First-principles data

Task: estimate the r2SCAN+rVV10 result for perovskite SrHfO3 with 2 Ta for Hf and 1 Sr vacancy in 8 formula units (lowest arrangement found, stress-free, space group P1, pseudocubic axes a ≤ b ≤ c) (remark: not checked against measurements).
Answer: cell parameter a 4.038 angstrom, unit cell parameter b 4.047 angstrom, unit cell parameter c 4.058 angstrom, volume per formula unit 66.31 Å3, mean bridging-anion bond angle between neighbouring octahedra 161.1 deg and maximum deviation from 90° of the angles between lattice vectors 0.2 deg

Task: estimate the r2SCAN meta-GGA result for polar orthorhombic (Pca21) Hf0.5Zr0.5O2 with La on 6.25% of the cation sites and compensating vacancies on 1.56% of the O sites ((111) layer biaxially strained by +3%, one Hf15Zr15La2O63 quasirandom cell, no configurational averaging) (remark: not checked against measurements).
Answer: unit-cell parameter a 5.350 angstrom, b-axis lattice parameter 5.172 angstrom and c lattice parameter 5.162 angstrom

Task: estimate the r2SCAN+rVV10 result for cubic (B1) AlN with 8.33% cation-site Ca and 8.33% anion-site O substitution (σ = 0, single SQS configuration, Al44Ca4N44O4) (remark: not checked against measurements).
Answer: unit-cell parameter a 4.110 angstrom

Q: What does DFT-LDA give for cubic (zinc blende) GaN with 18.8 cation% substitutional Zn and compensating N vacancies (6.25% of N sites) (σ = 0, single SQS configuration, Ga39Zn9N45) (remark: not checked against measurements)?
A: The unit-cell parameter a is 4.498 angstrom.

Task: estimate the r2SCAN meta-GGA result for AlN with 16.7% cation-site Y doping in the layered-hexagonal (h-BN-type) phase, layers held planar (epitaxially strained to the (0001) plane of the wurtzite phase at -2% biaxial strain, single Al40Y8N48 SQS) (remark: not checked against measurements).
Answer: unit-cell parameter a 3.164 angstrom and c lattice parameter 5.000 angstrom

Task: estimate the DFT-LDA result for rutile-phase TiO2 with 1 substitutional Zr on the Ti sublattice per 8-formula-unit supercell ((001) film, 0% biaxial strain, space group C2/m, ideal rutile axes with a ≤ b) (remark: not checked against measurements).
Answer: cell parameter a 4.589 angstrom, unit cell parameter b 4.589 angstrom, unit cell parameter c 2.960 angstrom, volume per formula unit 31.17 Å3 and maximum deviation from 90° of the angles between lattice vectors 0.5 deg

Q: What does r2SCAN meta-GGA give for Al0.83Sc0.17N in the zinc blende structure with compensating vacancy concentrations of 4.17% on the cation sublattice and 4.17% on the nitrogen sublattice (σ = 0, single SQS configuration, Al38Sc8N46)?
A: The unit-cell parameter a is 4.465 angstrom.

Q: What does r2SCAN+rVV10 give for Pca21-phase Hf0.5Zr0.5O2 with aluminum on 6.25% of its cation sites, 1.56% of its O sites vacant to compensate and a further 1.56% vacant without compensation (σ = 0, single SQS configuration, Hf15Zr15Al2O62) (remark: not checked against measurements)?
A: The unit-cell parameter a is 5.231 angstrom, the b-axis lattice parameter is 5.013 angstrom and the c lattice parameter is 5.040 angstrom.

Task: estimate the r2SCAN meta-GGA result for wurtzite Al0.67Sc0.33N co-doped with Mg (4.17% of cation sites) and Ti (4.17% of cation sites) (σ = 0, single SQS configuration, Al28Sc16Ti2Mg2N48) (remark: not checked against measurements).
Answer: unit-cell parameter a 3.287 angstrom and c lattice parameter 5.008 angstrom

Task: estimate the DFT (PBEsol) result for Hf-substituted perovskite SrTiO3 (6 Hf on Ti sites per 8 formula units) (single SQS, zero stress, space group P21, pseudocubic axes with a ≤ b ≤ c) (remark: not checked against measurements).
Answer: cell parameter a 4.026 angstrom, unit cell parameter b 4.029 angstrom, unit cell parameter c 4.039 angstrom, volume per formula unit 65.51 Å3, mean bridging-anion bond angle between neighbouring octahedra 159.3 deg and maximum deviation from 90° of the angles between lattice vectors 0.1 deg

Q: What does r2SCAN+rVV10 give for zinc blende AlN doped with 6.25% B on the cation sites (σ = 0, single SQS configuration, Al45B3N48) (remark: not checked against measurements)?
A: The unit-cell parameter a is 4.321 angstrom.

Task: estimate the r2SCAN meta-GGA result for zinc blende GaN with Zn on 8.33% of the cation sites and Hf on 8.33% of the cation sites (stress-free, one quasi-random Ga40Zn4Hf4N48 cell) (remark: not checked against measurements).
Answer: unit-cell parameter a 4.544 angstrom

Task: estimate the r2SCAN meta-GGA result for wurtzite-structure Zn0.67Mg0.33O with 12.5% cation-site occupancy by lanthanum and 6.25% charge-compensating metal-site vacancies (σ = 0, single SQS configuration, Zn23Mg16La6O48) (remark: not checked against measurements).
Answer: unit-cell parameter a 3.336 angstrom and c lattice parameter 5.156 angstrom

Q: What does r2SCAN+rVV10 give for polar orthorhombic (Pca21) HfO2 with In on 6.25% of the cation sites and compensating vacancies on 1.56% of the O sites ((111) layer biaxially strained by 0%, one Hf30In2O63 quasirandom cell, no configurational averaging) (remark: not checked against measurements)?
A: The unit-cell parameter a is 5.239 angstrom, the b-axis lattice parameter is 5.028 angstrom and the c lattice parameter is 5.059 angstrom.

Q: What does r2SCAN meta-GGA give for rock salt Al0.67Sc0.33N with Ca on 12.5% of the cation sites and compensating vacancies on 4.17% of the N sites (stress-free, one quasi-random Al26Sc16Ca6N46 cell) (remark: not checked against measurements)?
A: The unit-cell parameter a is 4.361 angstrom.

Q: What does r2SCAN meta-GGA give for wurtzite GaN co-doped with Ca (16.7% of cation sites) and Hf (16.7% of cation sites) (σ = 0, single SQS configuration, Ga32Ca8Hf8N48) (remark: not checked against measurements)?
A: The unit-cell parameter a is 3.355 angstrom and the c lattice parameter is 5.303 angstrom.

Task: estimate the DFT (PBEsol) result for wurtzite AlN co-doped with Mg (16.7% of cation sites) and Ti (16.7% of cation sites) ((0001) layer biaxially strained by -2%, one Al32Mg8Ti8N48 quasirandom cell, no configurational averaging) (remark: not checked against measurements).
Answer: unit-cell parameter a 3.129 angstrom and c lattice parameter 5.098 angstrom

Experiment gives Al12W (Im-3) a = 7.58 Å (Al12W type).
Task: estimate the r2SCAN meta-GGA result for cubic Al12W (space group #204).
Answer: a-axis lattice constant 7.542 angstrom

Q: What does DFT-LDA give for TiO2 in the rutile structure with Al on 2 of the Ti sites and 1 O site left vacant in 16 formula units (P1 configuration, lowest in energy of those found, (101) film with in-plane lattice 50% of the way from unstrained to SnO2-matched, ideal rutile setting) (remark: not checked against measurements; the rutile cell can't hold a distortion that may lower it; for one orientation of the dopants)?
A: The cell parameter a is 4.615 angstrom, the unit cell parameter b is 4.631 angstrom, the unit cell parameter c is 2.898 angstrom, the volume per formula unit is 30.94 Å3 and the maximum deviation from 90° of the angles between lattice vectors is 2.3 deg.

Q: What does r2SCAN+rVV10 give for layered hexagonal (held flat) Al0.75Sc0.25N with Ga on 16.7% of the cation sites (clamped to the wurtzite phase's (0001) plane at -3% biaxial strain, one quasi-random Al28Sc12Ga8N48 cell) (remark: not checked against measurements)?
A: The unit-cell parameter a is 3.131 angstrom and the c lattice parameter is 4.858 angstrom.

Task: estimate the r2SCAN meta-GGA result for layered hexagonal GaN co-doped with 12.5 cat% Mg and 12.5 cat% Ti, held flat (σ = 0, single SQS configuration, Ga36Mg6Ti6N48) (remark: not checked against measurements).
Answer: unit-cell parameter a 3.360 angstrom and c lattice parameter 4.591 angstrom

Q: What does r2SCAN+rVV10 give for rutile TiO2 with 1 Al for Ti and 1 Ta for Ti in 8 formula units (lowest arrangement found, (001) film at 0% biaxial strain, space group Cm, the ideal rutile cell's axes a ≤ b) (remark: not checked against measurements)?
A: The cell parameter a is 4.580 angstrom, the unit cell parameter b is 4.580 angstrom, the unit cell parameter c is 2.957 angstrom, the volume per formula unit is 31.02 Å3 and the maximum deviation from 90° of the angles between lattice vectors is 0.3 deg.

Q: What does DFT-LDA give for wurtzite AlN with Zn on 16.7% of the cation sites and V on 8.33% of the cation sites (stress-free, one quasi-random Al36Zn8V4N48 cell) (remark: not checked against measurements)?
A: The unit-cell parameter a is 3.113 angstrom and the c lattice parameter is 4.988 angstrom.

Experiment gives W2B (I4/mcm) a = 5.56 Å (tI12).
Q: What does r2SCAN meta-GGA give for tetragonal ditungsten boride (space group #140) (remark: the lattice has imaginary phonons at 295 K in one or more functionals)?
A: The a-axis lattice constant is 5.560 angstrom and the unit-cell parameter c is 4.760 angstrom.